Calculations on HfZrV6N8 [Fmmm] with SevenNet-0 (machine-learned potential) (remark: without LO-TO splitting) yield a highest zone-center phonon frequency of 620 cm-1. With PET-OMAD-S (machine-learned potential), we obtain for YGa3Al2N6 [C222] (remark: without LO-TO splitting) a highest zone-center phonon frequency of 695 cm-1.